Computed values

Calculations on Zr₂HfS₂Se₂Te₂ [Cm] ((001) plane strained biaxially by -1.2%) with r2SCAN+D3(BJ) yield a longest distance from S to its first shell of neighbours of 2.580 Å and a strain normal to the (001) plane of 0.541 %.
Calculations on Be₂Li₃NaS₄ [Cm] (P = 4 GPa) with DFT-HSE06 yield a longest distance from S to its first shell of neighbours of 2.122 Å and a change in volume of -7.329 %.
With DFT-r2SCAN, we obtain for La₄S₂TeSeH₄ [C2/m] ((010) plane strained biaxially by +1.5%) a longest distance from S to its first shell of neighbours of 3.135 Å and a strain normal to the (010) plane of -0.813 %.
Calculations on Ga₂ZnSeSTe₂ [P1] with DFT-r2SCAN yield a longest distance from S to its first shell of neighbours of 2.363 Å.